r2SCAN+rVV10 run on ScTiH₄ (scandium titanium hydride) (P4/mmm), (201) surface finished: surface energy per unit area = 1.58 J m-2
r2SCAN+U run on Mg₃₁CoO₃₂ (magnesium cobalt oxide) (R-3m) finished: formation energy per atom = -2.99 eV atom⁻¹
Boltzmann equation in r2SCAN, with Al's mass set to 112.4 run on ZnAl2GeSb4 (I-42m), temperature: 300, mass of: Al, mass: 112.4 finished: average lattice thermal conductivity at 300 K (BTE, r2SCAN) with the atomic mass of one element changed = 18.32 W/(m K), maximum directional κL at 300 K from the r2SCAN phonon Boltzmann transport equation with one element's mass modified = 18.48 W/(m K), lowest directional κL at 300 K (r2SCAN, phonon BTE, mass of one element altered) = 17.99 W/(m K), κ_lat anisotropy ratio (max/min) at 300 K from the r2SCAN phonon BTE with mass substitution on a single element = 1.03, orientationally averaged lattice thermal conductivity κl at 300 K with monoisotopic elements and mass substitution on one species (Peierls–Boltzmann equation, r2SCAN) = 18.55 W/(m K), r²SCAN BTE mode-averaged phonon linewidth normalized by frequency at 300 K with mass substitution on one element = 0.67 %
DFT (r2SCAN) run on Re₃Ru₂OsB₉ (rhenium ruthenium osmium boride) (P3m1) finished: net magnetic moment μ = 0.00 μB per atom
ensemble Monte Carlo (on r2SCAN's valleys corrected by HSE06) run on chalcopyrite silver thioaluminate (I-42d), bands: hse06, direction: fastest, kelvin: 300, field: 100, length: 50 finished: peak electron drift velocity = 1.84 10⁷ cm/s, v_drift (electrons, F = 100 kV/cm) = 1.83 10⁷ cm/s, average electron velocity over the first 50 nm at 100 kV/cm = 1.85 10⁷ cm/s
DFT (r2SCAN) run on LiBC (lithium borocarbide) (R3m) finished: net magnetic moment μ = 0.00 μB per atom
r2SCAN+U run on Mg₄Ni₆Ge₂AsO₁₆ (R-3m) finished: formation energy per atom = -1.88 eV atom⁻¹
HSE06 with spin-orbit coupling where it matters, at 300 K run on CsKS (cesium potassium sulfide) (F-43m) finished: density of states effective mass of holes calculated with the HSE06 hybrid functional = 10.76 mₑ
hybrid DFT (HSE06) run on KIn3Se3 (Pnnm) finished: calculated direct band gap = 1.47 eV, bandgap calculated with spin–orbit coupling (SOC) = 1.42 eV
DFT (r2SCAN) run on KMgPO₄ (magnesium potassium phosphate) (Pna2₁) finished: ε∞ (r2SCAN) = 2.27
DFT (r2SCAN) run on YSbSe₃ (Pnma) finished: net magnetic moment μ = 0.00 μB per atom
phonons alone in r2SCAN, at 300 K run on Pt2SnBi (P-6m2) finished: r2SCAN electron mean free path at 300 K = 10.0 nm
r2SCAN+U run on VMoO5 (P4/n) finished: calculated density = 4.01 g/cc, signed distance to the hull of all other phases (positive above) = 19 meV/atom
DFT (r2SCAN) run on CdZnSi₂As₄ (I-4) finished: formation energy per atom = -0.23 eV atom⁻¹
AMSET without the carriers' screening of phonons (r2SCAN's bands fitted to HSE06's, with spin-orbit coupling) run on NaZnSnSb (P212121), temperature: 600, bands: hse06, carriers: holes, doping: 19 finished: AMSET thermopower at 600 K for 10¹⁹ cm⁻³ hole doping = 335 μV K⁻¹, (S²σ)_max for hole doping (AMSET, T = 600 K) = 27.2 μW/(cm K²), AMSET best-axis power factor S²σ at optimal hole doping at 600 K = 47.1 μW/(cm K²), thermoelectric power factor (PF) anisotropy ratio, best/worst axis, with hole doping optimized for the best axis (AMSET, T = 600 K) = 3.3, peak p-type ZT at 600 K with an assumed lattice thermal conductivity = 0.76
r2SCAN+rVV10 run on RhIrSe₃ (rhodium iridium selenide) (P2₁/c) finished: calculated density = 9.55 g/cc, signed distance to the hull of all other phases (positive above) = 21 meV/atom, cohesive energy = 4.73 eV atom⁻¹
DFT (r2SCAN) run on CsLaSiO₄ (Pnma) finished: atomic volume = 15.9 Å3/atom
linear response in LDA run on Ti₈N₇ (titanium nitride) (Fm-3m) finished: Stoner factor (maximum value) = 0.52
DFT (r2SCAN) run on Ca2Al2O5 (P-3m1) finished: net magnetic moment μ = 0.00 μB per atom
r2SCAN+rVV10 run on W₂Si₃As₃S₄ (P-6) finished: calculated density = 5.24 g/cc, signed distance to the hull of all other phases (positive above) = 23 meV/atom, cohesive energy = 4.89 eV atom⁻¹
Boltzmann equation in r2SCAN run on Zn4Be3Si3O13 (P-43n), temperature: 300 finished: orientation-averaged phonon thermal conductivity at 300 K from r²SCAN Boltzmann transport calculations = 18.93 W/(m K), lattice contribution to the thermal conductivity along the least conducting axis at 300 K, calculated by solving the BTE with the r²SCAN functional = 18.93 W/(m K), lattice thermal conductivity anisotropy ratio κ_max/κ_min at 300 K (BTE, r2SCAN) = 1.00, average relative linewidth ⟨Γ/ω⟩ at 300 K from the r2SCAN phonon Boltzmann equation = 1.10 %, off-diagonal share of the lattice thermal conductivity at 300 K from r2SCAN Boltzmann transport = 3.32 %
TASK run on KNbSe₂ (potassium niobium selenide) (P6₃/mmc) finished: excess of the minimum direct energy gap over Eg (DFT, TASK functional) = 0.20 eV
DFT (r2SCAN) run on Ba2TiMoO6 (Fm-3m) finished: formation energy per atom = -3.02 eV atom⁻¹
r2SCAN+rVV10 run on Sc₂Hg₂O (scandium mercury oxide) (Fd-3m) finished: net magnetic moment μ = 0.00 μB per atom
DFT (r2SCAN) run on In₅ON₄ (P-3m1) finished: bulk modulus = 128 GPa
DFT (r2SCAN) run on ZrI₂ (zirconium(II) iodide) (P6₃/mmc) finished: ε∞ (r2SCAN) = 11.66
phonons alone in PBEsol, with the spins held in order, at 300 K run on LiCr2Te4 (C2/m) finished: resistivity due to electron-phonon scattering at 300 K = 40.13 micro-ohm cm, phonon-limited electron mean free path at 300 K = 12.1 nm
DFT (r2SCAN) run on InS (indium(II) sulfide) (P6₃/mmc) finished: net magnetic moment μ = 0.00 μB per atom
Boltzmann equation in PET-MAD, on a structure that the potential relaxed and DFT didn't run on MgHfO₂F₂ (Cmmm), temperature: 300, grain: 20 finished: average lattice thermal conductivity at 300 K for a grain size of 20 nm (BTE, machine-learning potential) = 6.59 W/(m K)
Boltzmann equation in r2SCAN+rVV10 run on SnGeSeS (R3m) finished: off-diagonal share of the lattice thermal conductivity at 300 K from r2SCAN Boltzmann transport = 1.26 %, lattice thermal conductivity anisotropy ratio κ_max/κ_min at 300 K (BTE, r2SCAN) = 7.08, lattice contribution to the thermal conductivity along the least conducting axis at 300 K, calculated by solving the BTE with the r²SCAN functional = 0.95 W/(m K), average relative linewidth ⟨Γ/ω⟩ at 300 K from the r2SCAN phonon Boltzmann equation = 1.66 %, orientation-averaged phonon thermal conductivity at 300 K from r²SCAN Boltzmann transport calculations = 4.82 W/(m K)
DFT (r2SCAN) run on zircon-type yttrium orthoarsenate (I4₁/amd), temperature: 300 finished: phonon thermal conductivity along the c axis at 300 K from r2SCAN Boltzmann transport calculations = 17.68 W/(m K), r2SCAN lattice thermal conductivity to linear CTE ratio κL/α at 300 K = 3.49 MW/m
HSE06 with spin-orbit coupling run on Tl₂Hg₅Te₈ (thallium mercury telluride) (I-4m2) finished: HSE06 band gap including spin–orbit coupling = 0.00 eV, HSE06 topologically non-trivial gap = 0.00 eV